{"compound": "the gas-phase dissociative ionization e⁻ + ZnCl2(NH3) → ZnCl(NH3)⁺ + Cl + 2 e⁻", "method": "B2GP-PLYP-D3(BJ)//ωB97X-D3(BJ)", "remark": "not checked against measurements", "thermodynamic energy threshold E_thr at 0 K [eV]": 10.67}
{"compound": "gas-phase ion-pair formation e⁻ + SiMe2Br2 → SiMe2Br⁺ + Br⁻ + e⁻", "method": "PBE0-D3(BJ)//ωB97X-D3(BJ)", "remark": "not checked against measurements", "thermodynamic energy threshold E_thr at 0 K [eV]": 7.54}
{"compound": "AlN(0001), with NH2 on three in four of the top Al atoms and NH3 on the rest", "system": "(1-ethyl-1,4-cyclohexadiene)(ethylbenzene)ruthenium adsorbed, 1.00 nm² cell", "method": "r2SCAN+rVV10", "remark": "crowded by its periodic images; the polar slab has an unscreened field", "minimum H(molecule)–N(surface) distance [Å]": 2.42, "maximum Ru-C bond elongation upon adsorption [%]": 3, "sum of the Bader net atomic charges over the adsorbed molecule [e]": -0.02}
{"compound": "gas-phase reaction AsH3 + H2O → AsH2(OH) + H2", "method": "ωB97M(2)//PBE0-D3(BJ)", "remark": "not checked against measurements; the barrier from the reactants' complex may be much higher", "HTS − ΣH(separated reactants) at 298 K, one step [kJ mol⁻¹]": 252.2}
{"compound": "amorphous In-Ga-Zn oxide (In:Ga:Zn = 1:4:1)", "system": "Zn atom (bonded to 5 O at 1.95 to 2.33 Å), defect-free, quenched sample 2", "method": "LAK on r2SCAN geometries", "remark": "such values missed their lab check; a learned potential made the glass", "⁶⁷Zn quadrupole coupling constant (C_Q) [MHz]": -15.7}
{"compound": "gallium-doped HfO2, antipolar orthorhombic phase (Pbca), 18.8% of cation sites doped, 4.69% of oxygen sites vacant as compensation", "system": "zero stress, one Hf26Ga6O61 special quasirandom structure (SQS)", "method": "r2SCAN+rVV10", "remark": "not checked against measurements", "ΔE vs. Pca2_1 [meV per formula unit]": -11.0}
{"compound": "ZnO (zinc oxide)", "system": "vanadium incorporated on the Zn sublattice, charge +2, spin 1/2, about Cs symmetry, nucleus: O with 4 Zn at 1.95 to 1.99 Å, 3.79 Å from the atom with the most spin, mean of 2 alike", "method": "HSE06", "¹⁷O hyperfine coupling (Axx + Ayy + Azz)/3 [MHz]": -0.79, "¹⁷O axial hyperfine parameter b with A∥ = a + 2b [MHz]": -0.27, "nuclear quadrupole coupling constant of ¹⁷O [MHz]": 0.36, "η": 0.75, "site spin magnetisation (Voronoi-cell integration) [electrons]": 0.001}
{"compound": "gaseous RhF5", "system": "name: rhodium pentafluoride", "method": "PBE0-D3(BJ)//ωB97X-D3(BJ)", "remark": "the singlet is spin-contaminated, so the true gap is probably about twice this", "Eel(S = 0) − Eel(S = 1) [eV]": 0.25}
{"compound": "bare Cu(111) slab", "system": "reaction 2 CH3S* → (CH3S)2 at a full inhibitor layer of methanethiol (bound by MeSH → CH3S* + ½ H2; 6.1 per nm²), supercell area of 1.48 nm²", "method": "transition-state theory on optB88-vdW//r2SCAN+rVV10", "remark": "r2SCAN+rVV10 missed its lab check on layers' densities and losses; with estimated vibrations", "kB T² d ln k_fwd/dT at 250 °C [eV]": 1.45, "decadic logarithm of the rate constant for the forward step in s⁻¹ at 250 °C": -1.2, "log10(k_−1/s⁻¹) for the reverse step at 250 °C": 12.7, "kB T² d ln k_des/dT for the gaseous product at 250 °C [eV]": 0.79, "common logarithm of k_des in s⁻¹ for the volatile product at 250 °C": 10.2}
{"compound": "amorphous In-Ga-Zn oxide (In:Ga:Zn = 3:1:2)", "system": "O atom (bonded to 2 In, 1 Ga and 1 Zn; 3.89 Å from the defect) at interstitial H (charge -1; as H on metal; nearest metals Zn at 1.6 Å, In at 2.1 Å, Zn at 2.6 Å, Zn at 2.7 Å and Zn at 3.1 Å)", "method": "HSE06 on r2SCAN geometries", "remark": "such values missed their lab check; a learned potential made the glass; usually not the lowest form at this charge; the sign means little, as η is near 1", "nuclear quadrupole coupling constant C_Q of ¹⁷O [MHz]": 2.89}
{"compound": "product complex of the gas-phase abstraction WH2Cp2 + Cl → WHCp2 + HCl", "system": "calculated as a doublet", "method": "ωB97X-D3(BJ)", "tungsten–hydrogen distance for the bond that the reaction cleaves [Å]": 2.59, "tungsten-hydrogen bond order from Mayer analysis for the bond that the reaction breaks": 0.08, "d(Cl–H) for the bond formed by the reaction [Å]": 1.32, "Cl-H Mayer bond order (bond formed by the reaction)": 0.86}
{"compound": "wurtzite-structure GaN with an overall cation-site Sc fraction of 33.3% and the dopants placed only in every other basal plane", "system": "stress: 0, cell: Ga32Sc16N48, polarization switching: homogeneous, path: via layered hexagonal", "method": "PBEsol", "switched charge density along c divided by two (Ps) [μC cm⁻²]": 118.0}